{"formula": "Zn3Bi2", "sg": "Pn-3m", "xc": "DFT (LDA)", "volume [Å³/atom]": 25.9}
{"formula": "ordered W0.5Mo0.5Te2", "sg": "P-6m2", "case": "-3% biaxial strain in the (0001) plane", "xc": "DFT (LDA)", "volume [Å³/atom]": 23.1}
{"formula": "HfMoTi2O8", "sg": "Cmmm", "xc": "DFT-PBE", "magnetic moment [μB/atom]": 0.16}
{"formula": "GeSe", "case": "2D form, +0.75% biaxial strain in its plane", "xc": "PET-OMat-S (machine-learned potential)", "remark": "doubtful: it relaxed to a cell whose proportions differ from the given one's by over 8%", "lowest optical phonon at the zone centre (negative if imaginary) [cm⁻¹]": 22.69}
{"formula": "FeAlF5", "sg": "Immm", "xc": "PBE+U", "largest spin moment on one atom [μB]": 3.388}
{"formula": "SrSc2ZrO6", "sg": "P4/mmm", "xc": "MACE-MPA-0 (machine-learned potential)", "lowest optical phonon at the zone centre (negative if imaginary) [cm⁻¹]": -247.0}
{"formula": "Y6InAlN8", "sg": "C2/m", "case": "+0.75% uniaxial strain along [100]", "xc": "HSE06+D3(BJ)-ATM", "calculated smallest direct gap [eV]": 1.774}
{"formula": "SnWO5", "sg": "I4mm", "xc": "DFT-r2SCAN", "volume [Å³/atom]": 18.5}
{"formula": "Fe7Co4Ni3", "sg": "P4/mmm", "case": "-0.75% uniaxial strain along [001]", "xc": "CHGNet 0.3.0 (machine-learned potential)", "energy relative to the unstrained cell [meV/atom]": 0.138, "uniaxial stress, positive in tension [GPa]": -0.495}
{"formula": "Ba2TiTaO6", "sg": "P4/mmm", "xc": "vdW-DF-cx", "density of states within about 0.2 eV of the Fermi level [states/eV per atom]": 0.213}
{"formula": "BaSrHf2O6", "sg": "Cmmm", "xc": "DFT-PBEsol", "remark": "doubtful: it includes the strain energy of another functional's geometry", "formation energy [eV/atom]": -3.47}
{"formula": "Mo3Fe3Al2C2", "sg": "P-4m2", "case": "at 2 GPa", "xc": "DFT-PBE", "volume [Å³/atom]": 12.6}
{"formula": "Si3Ge7C2", "sg": "Cm", "xc": "PET-OMAD-S (machine-learned potential)", "shear modulus (Hill average) [GPa]": 51.80, "Young's modulus (Hill average) [GPa]": 130.8, "Poisson's ratio (Hill average)": 0.263, "Vickers hardness (empirical estimate) [GPa]": 7.823, "longitudinal speed of sound in a polycrystal [km/s]": 5.816, "transverse speed of sound in a polycrystal [km/s]": 3.299}
{"formula": "Cu2TlTe2", "sg": "I4/mmm", "xc": "LAK", "calculated band gap [eV]": 0.00}
{"formula": "ZrSnSe4", "sg": "P-3m1", "xc": "PBE+D3(BJ)", "formation energy [eV/atom]": -0.85}
{"formula": "Nb2Ti2CN3", "sg": "Cmmm", "xc": "TPSS", "volume [Å³/atom]": 10.5}
{"formula": "Pb2CGe", "sg": "P-4m2", "xc": "PET-OMat-S (machine-learned potential)", "elastic constant C44 [GPa]": 29.39, "Poisson's ratio (Hill average)": 0.346, "longitudinal speed of sound in a polycrystal [km/s]": 3.121, "transverse speed of sound in a polycrystal [km/s]": 1.513, "elastic Debye temperature [K]": 170.8}
{"formula": "FeCoZnSi", "sg": "F-43m", "case": "at 6 GPa", "xc": "PW91", "magnetic moment [μB/atom]": 0.81}
{"formula": "Hf2ZrTiN4", "sg": "Cm", "case": "+3% biaxial strain in the (001) plane, other dimensions held", "xc": "DFT (LDA)", "mean distance to the nearest neighbour [Å]": 2.199, "shortest distance from Hf to its first shell of neighbours [Å]": 2.197, "longest distance from Hf to its first shell of neighbours [Å]": 2.282}
{"formula": "CsCl-type GdCd", "sg": "Pm-3m", "case": "on the lattice of CaCd", "xc": "DFT-PBEsol", "remark": "doubtful", "density of states within about 0.2 eV of the Fermi level [states/eV per atom]": 1.227, "spin polarisation near the Fermi level [%]": 2.09}
{"formula": "Li2Sn2C3", "sg": "R3m", "case": "at 6 GPa", "xc": "DFT-PBEsol", "density of states within about 0.2 eV of the Fermi level [states/eV per atom]": 0.308}
{"formula": "ZrSe2", "sg": "P-3m1", "xc": "optB88-vdW", "remark": "without LO-TO splitting", "highest zone-center phonon [cm-1]": 240}
{"formula": "NaFe3AlSi", "sg": "Immm", "xc": "DFT-PBE", "formation energy [eV/atom]": 0.02}
{"formula": "Ba2FeNbO6", "sg": "P4/mmm", "xc": "LDA+U", "remark": "not the ground state", "density of states within about 0.2 eV of the Fermi level [states/eV per atom]": 0.048, "spin polarisation near the Fermi level [%]": 40.46, "largest spin moment on one atom [μB]": 4.228}
{"formula": "ordered InP0.25Sb0.75", "sg": "Pmm2", "xc": "DFT-PBEsol", "volume [Å³/atom]": 31.8}
{"formula": "InGaN2", "sg": "Cm", "case": "-3% uniaxial strain along [001]", "xc": "GFN1-xTB (tight binding)", "volume [Å³/atom]": 14.7}
{"formula": "WCrGe2Si2", "sg": "Amm2", "case": "+1% biaxial strain in the (001) plane", "xc": "r²SCAN+SOC", "calculated band gap [eV]": 0.00}
{"formula": "La2ScAlO6", "sg": "Fm-3m", "xc": "DFT-r2SCAN", "remark": "doubtful", "hole mass (harmonic mean over directions) [m_e]": 1.015}
{"formula": "CdAl2Se2Te2", "sg": "C2", "case": "+3% biaxial strain in the (001) plane", "xc": "HSE06@PBE", "calculated smallest direct gap [eV]": 2.189}
{"formula": "ordered W0.375Mo0.625N", "sg": "P-3m1", "xc": "DFT-PBEsol", "volume [Å³/atom]": 9.9}
{"formula": "InPS4", "sg": "I-4", "case": "+3% uniaxial strain along [100], other dimensions held", "xc": "DFT-PBE", "electron effective mass [m_e]": 0.45}
{"formula": "Ta3VN4O4", "sg": "Cm", "xc": "DFT-PBE", "volume [Å³/atom]": 13.2}